compound; space group; case; theory; remark; result; measured
orthorhombic tridymite (silica); C2221; -1% uniaxial strain along [100]; DFT (PBEsol); doubtful; hole eff. mass (directional harmonic avg.) 2.432 mₑ; -
Ca3I3P; Pm-3m; -; DFT (PBE); -; "hole eff. mass (directional harmonic avg.) 0.385 mₑ; arithmetic mean of the Voigt and Reuss shear moduli 19.69 GPa; isotropic Young's modulus in the Voigt–Reuss–Hill (VRH) scheme 48.84 GPa; C11 71.31 GPa; C12 11.27 GPa"; -
PZT 50/50 (Pb2ZrTiO6); P4/mmm; at 4.5 GPa; LAK; -; hole eff. mass (directional harmonic avg.) 0.474 mₑ; -
alpha-silicon nitride; -; +3.6% shear strain between [0001] and [1-100]; GFN1-xTB (tight binding); doubtful; hole eff. mass (directional harmonic avg.) 2.520 mₑ; -
Al3AsP2; Imm2; -; DFT (PBE); -; hole eff. mass (directional harmonic avg.) 0.315 mₑ; -
titanium orthosilicate (TiSiO4); P21; -; DFT (PBEsol); doubtful; hole eff. mass (directional harmonic avg.) 1.787 mₑ; -
Cd6S3Se2Te; Cm; -; r2SCAN+D4; doubtful; hole eff. mass (directional harmonic avg.) 0.381 mₑ; -
Al4AsPSb2; Pm; on the lattice of Ga4PAsSb2; DFT (PBE); -; hole eff. mass (directional harmonic avg.) 0.330 mₑ; -
hexagonal Ge2Sb2Te5; P-3m1; -2% uniaxial strain along [11-20]; optB88-vdW; -; "hole eff. mass (directional harmonic avg.) 0.087 mₑ; ΔE vs. the undeformed cell 2.393 meV/atom; applied uniaxial stress (σ > 0 for tension) -1.188 GPa"; -
ordered Hf0.75Zr0.25O2; P1; +0.75% biaxial strain in the (001) plane; DFT (PBE); -; "hole eff. mass (directional harmonic avg.) 1.839 mₑ; ΔE vs. the undeformed cell 1.590 meV/atom; mean in-plane normal stress in the tension-positive convention 3.265 GPa"; -
Al2LaO6Y; R32; -; revPBE; doubtful; hole eff. mass (directional harmonic avg.) 1.017 mₑ; -
In5BN6; P31m; -; r2SCAN meta-GGA; -; "hole eff. mass (directional harmonic avg.) 0.178 mₑ; arithmetic mean of the Voigt and Reuss shear moduli 71.75 GPa; isotropic Young's modulus in the Voigt–Reuss–Hill (VRH) scheme 187.6 GPa; C11 258.5 GPa; C12 119.5 GPa"; -
ordered Si0.5Ge2.5N4; Pm; -; r2SCAN meta-GGA; doubtful; hole eff. mass (directional harmonic avg.) 6.433 mₑ; -
anti-CdCl2-type caesium oxide; -; -2.4% biaxial strain in the (0001) plane; MS2; -; "hole eff. mass (directional harmonic avg.) 2.552 mₑ; ΔE vs. the undeformed cell 3.744 meV/atom; mean in-plane normal stress in the tension-positive convention -0.719 GPa"; -
Br2CsFPb; P4/mmm; -1.5% uniaxial strain along [110]; rev-vdW-DF2; -; "hole eff. mass (directional harmonic avg.) 0.220 mₑ; ΔE vs. the undeformed cell 0.418 meV/atom; applied uniaxial stress (σ > 0 for tension) -0.246 GPa"; -
NaLaHf2O6; I-42m; -2% biaxial strain in the (110) plane; r2SCAN meta-GGA; -; "hole eff. mass (directional harmonic avg.) 1.123 mₑ; mean in-plane normal stress in the tension-positive convention -8.631 GPa"; -
Pb3Sn2TiO9; Pm; -; AM05; -; hole eff. mass (directional harmonic avg.) 0.840 mₑ; -
ordered Ge1.5Si1.5N4; R3; +1.5% uniaxial strain along [0001]; BLYP; doubtful; hole eff. mass (directional harmonic avg.) 1.401 mₑ; -
AlIn3P3Sb; R3m; -; MS2; -; hole eff. mass (directional harmonic avg.) 0.203 mₑ; -
NaCl-type strontium sulfide; -; at 6 GPa; TPSS; -; hole eff. mass (directional harmonic avg.) 0.504 mₑ; -
CuGa5S8; P-42m; -; DFT (PBEsol); -; "hole eff. mass (directional harmonic avg.) 1.280 mₑ; arithmetic mean of the Voigt and Reuss shear moduli 29.41 GPa; isotropic Young's modulus in the Voigt–Reuss–Hill (VRH) scheme 73.57 GPa; C11 75.64 GPa; C12 44.88 GPa; C13 33.40 GPa"; -
Bi2Te3; Pnma; -; DFT (PBE); -; hole eff. mass (directional harmonic avg.) 0.284 mₑ; Bi2Te3 (R-3m): hole mass = 0.21 m_e (300 K)
B1 lead selenide; -; +2% biaxial strain in the (111) plane, other dimensions held; DFT (PBE); -; "hole eff. mass (directional harmonic avg.) 0.152 mₑ; ΔE vs. the undeformed cell 7.418 meV/atom; mean in-plane normal stress in the tension-positive convention 1.925 GPa"; unstrained PbSe (halite, Fm-3m): hole mass = 0.34 m_e
LuO3Y; R32; -; r2SCAN meta-GGA; doubtful; hole eff. mass (directional harmonic avg.) 1.562 mₑ; -
Li7O6Ta; R3; -; DFT (PBE); -; hole eff. mass (directional harmonic avg.) 1.152 mₑ; -
GeHfO8Ta2; Pmm2; -; r2SCAN+rVV10; -; hole eff. mass (directional harmonic avg.) 1.845 mₑ; -
InO7ScSi2; C2; at 12 GPa; mBJ; -; hole eff. mass (directional harmonic avg.) 2.442 mₑ; -
ZnSnS2; R3m; -; AM05; -; hole eff. mass (directional harmonic avg.) 0.615 mₑ; -
AlInO3; Imma; -; DFT (PBEsol); -; "hole eff. mass (directional harmonic avg.) 1.591 mₑ; arithmetic mean of the Voigt and Reuss shear moduli 105.4 GPa; isotropic Young's modulus in the Voigt–Reuss–Hill (VRH) scheme 268.3 GPa; ν (Hill average) 0.273; longitudinal sound speed in the polycrystalline material 7.311 km s⁻¹"; -
SnGeSi2O8; Imm2; -; rSCAN; -; hole eff. mass (directional harmonic avg.) 1.355 mₑ; -
cubic diamond (carbon); -; -1% biaxial strain in the (001) plane; PBEsol+D3; -; hole eff. mass (directional harmonic avg.) 0.341 mₑ; unstrained C (diamond, Fd-3m): hole mass = 0.75 m_e (Hall effective mass)
Cd3HgS3Se; Pm; -1.5% uniaxial strain along [001]; DFT (PBEsol); -; "hole eff. mass (directional harmonic avg.) 0.151 mₑ; ΔE vs. the undeformed cell 0.927 meV/atom; applied uniaxial stress (σ > 0 for tension) -0.677 GPa"; -